Compound, Space group, System, Theory, Ideal shear strength of the (001) planes along a [GPa], Shear strain at the peak stress [%]
tetragonal perovskite BaTiO₃, -, "plane: (0 0 1), along: 1 0 0", r2SCAN, 10.0, 15
MgNi₄Al₆SiO₁₆, I4̄2d, "plane: (0 0 1), along: 1 0 0", r2SCAN, 28.9, 25
CuAl2-type Fe₂B, -, "plane: (0 0 1), along: 1 0 0", r2SCAN, 29.1, 30
Ta4O5, I41/amd, "plane: (0 0 1), along: 1 0 0", r2SCAN, 12.7, 18